formula; system; method; remark; result
C on O's site near the interface of amorphous HfO2 on amorphous In3GaZn2O8; 6.4 Å into the amorphous In3GaZn2O8 from interface 2; r²SCAN; "one site in one model; one charge is only metastable; includes a wider rearrangement of the stack; the same calculation in HSE06 missed its lab check"; Et − Ev (+6/+5), a-In3GaZn2O8 2.98 eV
carbon substituting for oxygen together with added hydrogen near the amorphous Al2O3/amorphous In3GaZn2O8 interface; d_int = 0.3 Å (in a-Al2O3, from interface #1); TASK; "one site in one model; the glass itself may hold the carrier; the passivant doesn't stay bonded at the defect; includes a wider rearrangement of the stack; an unsure charge correction; its depth differs with its charge; the same calculation in HSE06 missed its lab check"; Et − Ev (+5/+3), a-In3GaZn2O8 2.01 eV